First-principles data

DD-PBE0 on HSE06 geometries run on sinoite (disilicon dinitride oxide), vanadium incorporated on the Si sublattice, charge -2, spin 3/2, about C1 symmetry, nucleus: Si with 1 O at 1.64 Å and 3 N at 1.65 to 1.75 Å, 3.06 Å from the atom with the most spin finished: net spin within the atom's Voronoi cell = 0.008 electrons
BEEF-vdW on rev-vdW-DF2 geometries run on bare Au(111) substrate, ordered monolayer of the sulfonic acid C6H6O3S (R-SO3H → RSO3* + ½ H2, R = phenyl), 4.58 × 10¹⁴ molecules/cm², 2 per cell (remark: this kind of calculation missed its lab check; such changes were mostly too negative; without the herringbone reconstruction) finished: ΔWF upon coating = -1.39 eV
DFT-HSE06 run on extra carbon atom in an interstitial position near the Al2O3/SiC(0001) boundary (4H polytype), 1.7 Å into the 4H-SiC from interface 2, the C face, (000-1), of 4H-SiC against Al2O3, bonded to 2 C at charge +2, bonded to 2 C + 1 Si at charge -2 (remark: one site in one model; a metastable level; includes a wider rearrangement of the stack; the defect moves or rebonds away from this site; not converged with the cell's size; this method missed its lab check; includes rebonding) finished: vertical transition level for charge +1 to 0 above the VBM of 4H-SiC = 2.36 eV, lattice relaxation energy following the vertical +1 → 0 transition = 1.51 eV, vertical transition level for charge 0 to +1 above the VBM of 4H-SiC = -0.17 eV, lattice relaxation energy following the vertical 0 → +1 transition = 1.02 eV, ΔQ (+1/0) = 22.1 amu^½ Å
LC-ωPBE-D3(BJ)/SMD//B3LYP-D4 with no outer waters run on complexation of aqueous [Ru(OH)4(H2O)2] by C2H4O2 to form [Ru(C2H3O2)(OH)3(H2O)2] with loss of H2O, ligand, in any protonation state: acetate (remark: not checked against measurements, and ωB97M-V/SMD's mean absolute error on binding constants is 9.3 log units) finished: log K value for the reaction at 25 °C = 4.8
HSE06-D3(BJ)//r2SCAN+rVV10 with a ωB97M-V cluster correction run on OH-terminated α-cristobalite SiO2(101) with 4.9 OH nm⁻² as single silanols, reaction O-BCl2* + N2H4 → O-BCl(NHNH2)* + HCl (co-reactant's ligand exchange; following O-H* + BCl3 → O-BCl2* + HCl; the grafted B is bonded to one O of the surface), computational cell spanning 1.63 nm^2 (remark: not checked against measurements) finished: ΔE_ads of the pre-reaction complex (negative when bound) = -1.74 eV, final-state energy with the by-product desorbed, referenced to the isolated reactants = -0.40 eV
harmonic transition-state theory on r2SCAN+rVV10//rev-vdW-DF2 run on decomposition of ScI3* to ScI2* + I* over Al/Sc-terminated Al3Sc(111) in the presence of coadsorbed CH3CH(CH2)CH3 (3.4 nm⁻²), periodic surface cell of 1.16 square nanometres (remark: the same calculation in rev-vdW-DF2 missed its lab check on clean surfaces' barriers; the barrier may be too high, as the path starts above the reactants' lowest state; the saddle has no imaginary mode on a rigid slab; the layer rearranges into a higher form than its reference, and a lower one may exist; any barrier to entering the layer is left out; may be too fast, as any rise to the separated fragments isn't counted) finished: log10 γ (reaction probability per gas-phase collision with the surface, no blocking by the layer, 300 °C) = -0.1
RPBE//r2SCAN+rVV10 run on bare Ag(100) following fluorine adsorption, 0.8 × 10¹⁴ cm⁻² F added, removal of one surface atom as Ag(g), in-plane supercell area: 1.33 nm2 (remark: not checked against measurements; an upper bound) finished: energy of removal at the most favourable site found, using surface ligands where any are needed = 2.19 eV
optB86b-vdW on r2SCAN geometries run on rhodium silicide (No. 62), Be_{i} migration, b is the shortest and c the longest lattice vector (remark: not checked against measurements) finished: migration barrier within the (100) plane = 1.64 eV, barrier to long-range 3D migration = 1.74 eV, solution energy at the highest saddle point, relative to bulk Be = 1.92 eV